DFT results

r²SCAN+rVV10 run on AlMe3 adsorbed on bare monoclinic HfO2(001), 0.95 intact molecules per nm² (remark: not checked against measurements; counts from the monomer, though the vapour can be largely dimers; the surface is metastable, as it has a lower form; at best metastable, as a reacted form is lower in r2SCAN+rVV10) finished: E_ad (negative values indicate attraction to the surface) = -2.42 eV
rev-vdW-DF2//r²SCAN+rVV10 run on Mo(C6H6)2 on α-cristobalite SiO2(101) with 4.9 single silanols per nm², 0.61 intact molecules per nm² (remark: the same calculation in r2SCAN+rVV10 missed its lab check) finished: E_ad (negative values indicate attraction to the surface) = -0.71 eV